Computed values

According to r2SCAN+rVV10, Y4BiTe3 (space group R-3m) has a ρ_calc of 6.67 g/cc, a formation energy ΔE_cp relative to the most competing phases of 24 meV atom⁻¹, an E_coh of 4.88 eV atom⁻¹ and a density of states at the Fermi energy of 0.50 per eV per atom.

At the DFT-r2SCAN level, the Co3GaN (111) surface (space group Pm-3m) shows a work function of 5.05 eV.

At the the study of a defect (r2SCAN+rVV10, against HSE06's band edges) level, interstitial Ni (Ni_i) in HgCd2Te3 (space group Cc) shows a defect formation energy E_f (E_F at midgap, most favorable chemical potentials) of 1.59 eV and an interstitial formation energy at mid-gap (elemental reference) of 1.48 eV.

At the DFT-HSE06 level, ordered Sc2Se2.5S0.5 (space group C2/m) shows a computed E_g^dir of 0.59 eV and a computed band-gap energy (incl. SOC) of 0.40 eV.

According to DFT-r2SCAN, Ta2V3Si3 (space group Ibam) has a mean atomic volume of 14.1 A^3/atom.

According to DFT-r2SCAN, Sc4AgIn3 (space group Im-3m) (remark: the magnetic order is undecided) has a max. atomic moment of 0.17 μ_B, a saturation magnetization of 0.00 T, an unsigned degree of spin polarisation at E_F of 0.00 % and an energy gain of the FM state over the most stable alternative spin configuration of -2 meV per magnetic atom.

At the DFT-r2SCAN level, the (110) surface of B2 PdAl (space group Pm-3m) shows a CO adsorption energy using the regularized-restored SCAN (r²SCAN) functional of -0.49 eV.

At the DFT-r2SCAN level, Cd2Ta2O7 (space group Fd-3m) shows an E_form of -2.50 eV atom⁻¹.